According to harmonic transition-state theory on rev-vdW-DF2, the SiH3SiH2–H bond-breaking step Si2H6* → SiH3SiH2* + H* on Si-terminated Mo3Si(110) with 3.7 PF3 nm⁻² preadsorbed (1.35 nm² surface supercell) (remark: this method missed its lab check on clean surfaces' barriers; the layer rearranges into a higher form than its reference, and a lower one may exist) has a log10 of the rate constant of the forward reaction in s⁻¹ at 200 °C of 12.4, a log10 of the rate constant of the forward reaction in s⁻¹ at 300 °C of 12.6, a log10 of the rate constant of the forward reaction in s⁻¹ at 400 °C of 12.7, a log10 of the site-normalized backward rate constant in s⁻¹ at unit coverages, 300 °C of 8.4 and a log10 of the reactive sticking probability at 300 °C, assuming no blocking by the layer of 0.0.
According to harmonic transition-state theory on optB88-vdW//rev-vdW-DF2, adsorbed Ru(acac)2(CO)2 → adsorbed Ru(acac)(CO)2 + adsorbed acac on Ru(0001) pre-covered by H at 5.0 nm⁻² (1.59 nm² cell, acac: acetylacetonate) (remark: the same calculation in rev-vdW-DF2 missed its lab check on clean surfaces' barriers; the search may have missed a lower arrangement of the layer; DFT didn't follow the whole path; may be too fast, as any rise to the separated fragments isn't counted) has a log10 of the rate constant of the forward reaction in s⁻¹ at 200 °C of 6.3, a log10 of the rate constant of the forward reaction in s⁻¹ at 300 °C of 7.5, a log10 of the rate constant of the forward reaction in s⁻¹ at 400 °C of 8.3 and a log10 of the reactive sticking probability at 300 °C, assuming no blocking by the layer of 0.0.
At the harmonic transition-state theory on rev-vdW-DF2 level, the reaction N2H4* → 2 NH2* on Rh(211) precovered with 2.8 CH2CHCH2 per nm² (1.07 nm² cell) (remark: this method missed its lab check on clean surfaces' barriers) shows a log10 of the rate constant of the forward reaction in s⁻¹ at 200 °C of 9.1, a log10 of the rate constant of the forward reaction in s⁻¹ at 300 °C of 9.8, a log10 of the rate constant of the forward reaction in s⁻¹ at 400 °C of 10.3 and a log10 of the site-normalized backward rate constant in s⁻¹ at unit coverages, 300 °C of -5.2.
At the harmonic transition-state theory on rev-vdW-DF2 level, the reaction SiH3OCH3* → CH3O* + SiH3* on Si-terminated HfSi(210) (axes b < c < a) (remark: this method missed its lab check on barriers) shows a log10 of the rate constant of the forward reaction in s⁻¹ at 200 °C of 10.3, a log10 of the rate constant of the forward reaction in s⁻¹ at 300 °C of 10.7, a log10 of the rate constant of the forward reaction in s⁻¹ at 400 °C of 11.0, a log10 of the site-normalized backward rate constant in s⁻¹ at unit coverages, 300 °C of 8.1 and a log10 of the reaction probability per incident gas molecule at 300 °C of 0.0.
According to harmonic transition-state theory on optB88-vdW//rev-vdW-DF2, the splitting of surface-bound CoCl2 into surface-bound CoCl and Cl on the Al/Co-terminated (110) face of CoAl already carrying 6.6 adsorbed hydrogen atoms per square nanometer (0.91 nm² surface supercell) (remark: the same calculation in rev-vdW-DF2 missed its lab check on clean surfaces' barriers; the saddle is mainly another motion than the bond's breaking) has a log10 of the rate constant of the forward reaction in s⁻¹ at 200 °C of 12.6, a log10 of the rate constant of the forward reaction in s⁻¹ at 300 °C of 12.6, a log10 of the rate constant of the forward reaction in s⁻¹ at 400 °C of 12.6, a log10 of the site-normalized backward rate constant in s⁻¹ at unit coverages, 300 °C of 8.3 and a log10 of the reactive sticking probability at 300 °C, assuming no blocking by the layer of 0.0.
According to harmonic transition-state theory on rev-vdW-DF2, the reaction Sc(Me-amd)Cp2* + H* → ScCp2* + HMe-amd* on Al/Sc-terminated Al3Sc(111) precovered with 6.9 H per nm² (2.03 nm² cell, HMe-amd: N,N'-dimethylacetamidine, Me-amd: N,N'-dimethylacetamidinate) (remark: this method missed its lab check on clean surfaces' barriers; the layer rearranges into a higher form than its reference, and a lower one may exist; the search may have missed a lower arrangement of the layer; only an estimate, as no saddle converged; may be too fast, as any rise to the separated fragments isn't counted) has a log10 of the forward rate coefficient in s⁻¹ per surface site at 200 °C, for unit coverages of the reactants of -14.2, a log10 of the forward rate coefficient in s⁻¹ per surface site at 300 °C, for unit coverages of the reactants of -9.6 and a log10 of the forward rate coefficient in s⁻¹ per surface site at 400 °C, for unit coverages of the reactants of -6.5.
According to harmonic transition-state theory on rev-vdW-DF2, the reaction Co(iPr-dad)2* → Co(CH3CH(CH3)NCHCNCH(CH3)CH3)(iPr-dad)* + H* on Co/Si-terminated CoSi(100) precovered with 2.6 CH3 per nm² (1.56 nm² cell, iPr-dad: 1,4-diisopropyl-1,4-diazabutadiene) (remark: this method missed its lab check on clean surfaces' barriers; the program warned about an electronic state; may be too fast, as any rise to the separated fragments isn't counted) has a log10 of the rate constant of the forward reaction in s⁻¹ at 200 °C of 6.8, a log10 of the rate constant of the forward reaction in s⁻¹ at 300 °C of 8.0 and a log10 of the rate constant of the forward reaction in s⁻¹ at 400 °C of 8.8.
At the harmonic transition-state theory on RPBE//rev-vdW-DF2 level, the dissociation of adsorbed CH2CHC into adsorbed CHCHC and H on Ir(100) shows a log10 of the rate constant of the forward reaction in s⁻¹ at 200 °C of 7.3, a log10 of the rate constant of the forward reaction in s⁻¹ at 300 °C of 8.3, a log10 of the rate constant of the forward reaction in s⁻¹ at 400 °C of 9.0 and a log10 of the site-normalized backward rate constant in s⁻¹ at unit coverages, 300 °C of 6.6.
At the harmonic transition-state theory on optB88-vdW//rev-vdW-DF2 level, the reaction Mo((CH3)3CN)(N(CH3)2)* → Mo(N(CH3)2)* + (CH3)3CN* on Mo/Si-terminated tetragonal MoSi2(110) (remark: the same calculation in rev-vdW-DF2 missed its lab check on barriers; no saddle, and the path may rise further) shows a log10 of the rate constant of the forward reaction in s⁻¹ at 200 °C of 2.5, a log10 of the rate constant of the forward reaction in s⁻¹ at 300 °C of 4.3, a log10 of the rate constant of the forward reaction in s⁻¹ at 400 °C of 5.6 and a log10 of the site-normalized backward rate constant in s⁻¹ at unit coverages, 300 °C of 6.6.
According to harmonic transition-state theory on optB88-vdW//rev-vdW-DF2, the reaction MoCp(CO)(NO)* → MoCp(CO)* + NO* on Mo(321) (remark: the same calculation in rev-vdW-DF2 missed its lab check on barriers) has a log10 of the rate constant of the forward reaction in s⁻¹ at 200 °C of 8.2, a log10 of the rate constant of the forward reaction in s⁻¹ at 300 °C of 9.0, a log10 of the rate constant of the forward reaction in s⁻¹ at 400 °C of 9.6 and a log10 of the site-normalized backward rate constant in s⁻¹ at unit coverages, 300 °C of 6.1.
According to harmonic transition-state theory on optB88-vdW//rev-vdW-DF2, Si3H8(ads) → SiH3SiH2SiH2(ads) + H(ads) over O-precovered (12.3 per nm²) Ru/Si-terminated RuSi(110) of the CsCl type (0.97 nm² surface supercell) (remark: the same calculation in rev-vdW-DF2 missed its lab check on clean surfaces' barriers; the surface itself rearranges; the layer rearranges into a lower form than its reference; an adsorbed state may be short-lived; it may split as it lands; the layer has a lower arrangement that the search missed; counts from the reactant's rearranged layer; the search may have missed a lower arrangement of the layer; may include a further rebuilding of the surface) has a log10 of the rate constant of the forward reaction in s⁻¹ at 200 °C of 3.3, a log10 of the rate constant of the forward reaction in s⁻¹ at 300 °C of 4.7 and a log10 of the rate constant of the forward reaction in s⁻¹ at 400 °C of 5.7.
According to harmonic transition-state theory on rev-vdW-DF2, the splitting of surface-bound Ru(CH3CH(CH2)CH3)F4 into RuF4 and CH3CH(CH2)CH3 adsorbates on the aluminum/ruthenium-terminated (110) face of RuAl (remark: this method missed its lab check on barriers) has a log10 of the rate constant of the forward reaction in s⁻¹ at 200 °C of -3.9, a log10 of the rate constant of the forward reaction in s⁻¹ at 300 °C of -1.1, a log10 of the rate constant of the forward reaction in s⁻¹ at 400 °C of 0.9 and a log10 of the site-normalized backward rate constant in s⁻¹ at unit coverages, 300 °C of -6.0.
At the harmonic transition-state theory on optB88-vdW//rev-vdW-DF2 level, the formation of Ni(CH2CHCH2)(CH2CHCH)* and H* from Ni(CH2CHCH2)2* on the Ni/Si-terminated NiSi(111) slab with CH2CHCH2 preadsorbed at a surface density of 1.7 nm⁻² (1.16 nm² surface supercell) (remark: the same calculation in rev-vdW-DF2 missed its lab check on clean surfaces' barriers; the layer rearranges into a higher form than its reference, and a lower one may exist; may be too fast, as any rise to the separated fragments isn't counted) shows a log10 of the rate constant of the forward reaction in s⁻¹ at 200 °C of 6.1, a log10 of the rate constant of the forward reaction in s⁻¹ at 300 °C of 7.4, a log10 of the rate constant of the forward reaction in s⁻¹ at 400 °C of 8.4 and a log10 of the reactive sticking probability at 300 °C, assuming no blocking by the layer of 0.0.
At the harmonic transition-state theory on r2SCAN+rVV10//rev-vdW-DF2 level, the elementary step CH3C(CH2)NH2* → CH3C(CH)NH2* + H* on the Al/Cu-terminated θ-CuAl2(101) surface (remark: the same calculation in rev-vdW-DF2 missed its lab check on barriers) shows a log10 of the rate constant of the forward reaction in s⁻¹ at 200 °C of 3.4, a log10 of the rate constant of the forward reaction in s⁻¹ at 300 °C of 5.2, a log10 of the rate constant of the forward reaction in s⁻¹ at 400 °C of 6.4, a log10 of the site-normalized backward rate constant in s⁻¹ at unit coverages, 300 °C of 3.6 and a log10 of the reaction probability per incident gas molecule at 300 °C of -1.7.
At the harmonic transition-state theory on rev-vdW-DF2 level, the reaction AlH(hfac)* → Al(hfac)* + H* on Cu(111) (hfac: hexafluoroacetylacetonate) (remark: this method missed its lab check on barriers) shows a log10 of the rate constant of the forward reaction in s⁻¹ at 200 °C of 12.0, a log10 of the rate constant of the forward reaction in s⁻¹ at 300 °C of 12.3, a log10 of the rate constant of the forward reaction in s⁻¹ at 400 °C of 12.5 and a log10 of the site-normalized backward rate constant in s⁻¹ at unit coverages, 300 °C of 11.3.
At the harmonic transition-state theory on r2SCAN+rVV10//rev-vdW-DF2 level, the surface reaction SiH3CH3_ad → SiH2CH3_ad + H_ad on Si-terminated TaSi2(10-12) in the presence of 15.7 coadsorbed F per nm² (1.53 nm² surface supercell) (remark: the same calculation in rev-vdW-DF2 missed its lab check on clean surfaces' barriers; the surface itself rearranges; the layer rearranges into a lower form than its reference; the layer has a lower arrangement that the search missed; counts from the reactant's rearranged layer; the search may have missed a lower arrangement of the layer; may include a further rebuilding of the surface) shows a log10 of the rate constant of the forward reaction in s⁻¹ at 200 °C of 7.9, a log10 of the rate constant of the forward reaction in s⁻¹ at 300 °C of 8.7 and a log10 of the rate constant of the forward reaction in s⁻¹ at 400 °C of 9.3.